Calculated properties

alpha-Al$_{2}$O$_{3}$, Y–C complex (Y$_{\mathrm{Al}}$–C$_{\mathrm{Al}}$), charge-state-specific ground-state geometry by DD-r2SCAN (remark: the supercell may bias an open shell's anisotropy; not checked against measurements) => slope of the defect formation energy versus biaxial strain in the (001) plane (tensile positive) for charge state 0 -234 meV/%, dE_f/dε for uniaxial stress ∥ [100] (ε > 0 in tension, q = 0, min. over orientations) -123 meV/%, strain sensitivity of the defect formation energy under [100] uniaxial tensile stress, signed maximum over orientations (q = 0) -37 meV/%
baddeleyite-type HfO$_{2}$, W–La complex (W$_{\mathrm{Hf}}$–La$_{\mathrm{Hf}}$), charge-state-specific ground-state geometry by r²SCAN (remark: the supercell may bias an open shell's anisotropy; not checked against measurements) => sensitivity of the defect formation energy to biaxial tensile strain in the (001) plane, charge state -1, electron chemical potential at the VBM -233 meV/%, formation energy change per unit tensile strain under [100] uniaxial stress, q = -1, E$_{F}$ at the valence band maximum -117 meV/%